MgPt3Ga3 (space group No. 148) / DFT (r2SCAN) / cell volume per atom 16.3 Å3/atom